Task: estimate the DFT-HSE06 result for a C dangling bond (backed by three C, a C on a Si site of the top layer) with added NH2 near the interface of SiO2 on the polar faces of 4H-SiC (model 4) (1.1 Å into the 4H-SiC from its (0001) silicon-face interface with SiO₂ (interface 1)) (remark: one site in one model; its depth differs with its charge).
Answer: total spin magnetization in charge state 0 0.00 Bohr magnetons